Simulation summary

According to hybrid DFT (HSE06), the (101) surface of LiGdCl4 in I41/a (ending in Cl over Li, from the bulk band edges) has an ionization energy of 8.75 eV.
At the r2SCAN+rVV10 level, the (111) sulvanite-type Cu₃TaTe₄ surface (top layer Ta, then Te, from the bulk band edges) shows an ionization energy of 4.20 eV.
At the DFT (r2SCAN) level, the (101) Si₂BP surface in I4̄2d (top layer half a plane of Si, then P, from the bulk band edges) shows an ionization energy of 5.18 eV.
At the DFT (r2SCAN) level, the (001) MgGe(PO₄)₂ surface in C2/m (top layer half a plane of Ge, then O, from the bulk band edges) shows an ionization energy of 6.29 eV.
According to DFT (r2SCAN), the (100) surface of Cu2SiSe2S in Cmc21 (ending in Se over Cu, from the bulk band edges) has an ionization energy of 4.86 eV.
According to hybrid DFT (HSE06), the (101) CaB₂O₄-I surface (top layer half a plane of O, then BO, O, BO, 2 Ca, BO, O, BO and 2 O, from the bulk band edges) has an ionization energy of 8.18 eV.
According to hybrid DFT (HSE06), the (112̄2) BaInGaF₆ surface in P3m1 (top layer half a plane of F, then InF, from the bulk band edges) has an ionization energy of 6.02 eV.
At the hybrid DFT (HSE06) level, the (11-1) surface of Ag2InGaTe2Se2 in C2 (ending in Ag over Se, from the bulk band edges) shows an ionization energy of 5.62 eV.
At the DFT (r2SCAN) level, the (100) La₃AsO₃ surface in C2/m (top layer O, then La, from the bulk band edges) shows an ionization energy of 2.73 eV.
At the hybrid DFT (HSE06) level, the (110) La₄Ga₆O₁₅ surface in Ima2 (top layer half a plane of Ga, then O, from the bulk band edges) shows an ionization energy of 6.97 eV.
At the DFT (r2SCAN) level, the (001) surface of Mg3ZnO4 in P4/mmm (ending in MgO over MgO and MgO, from the bulk band edges) shows an ionization energy of 4.52 eV.
According to hybrid DFT (HSE06), the (101̄0) Ca₅P₃H surface in P6₃/mcm (top layer P, then Ca, from the bulk band edges) has an ionization energy of 4.20 eV.
At the hybrid DFT (HSE06) level, the (010) LiMnPO₄ surface in Cmcm (top layer half a plane of O, then Li, from the bulk band edges) shows an ionization energy of 7.85 eV.
According to hybrid DFT (HSE06), the (001) RuGa₃ surface in P4₂/mnm (top layer half a plane of Ga, then Ga, from the bulk band edges) has an ionization energy of 4.47 eV.
According to r2SCAN+rVV10, the (001) surface of Mg(H2SO4)2(HSO4)2 in P21/c (ending in O over H (out of HO2), 2 O (out of HO2), H (out of HO), O, half a plane of S, O (out of HO), O, H (out of HO2), 2 O (out of HO2) and Mg, from the bulk band edges) has an ionization energy of 9.26 eV.
At the hybrid DFT (HSE06) level, the (210) In₃AlSb₄ surface in P4̄3m (top layer half a plane of In, then Sb, from the bulk band edges) shows an ionization energy of 4.78 eV.